When F adatom, S side, on free-standing monolayer Janus 2H-MoSSe is calculated with r2SCAN+rVV10 (remark: not checked against measurements), the binding energy of the free neutral atom to the sheet (positive if bound) is 1.45 eV.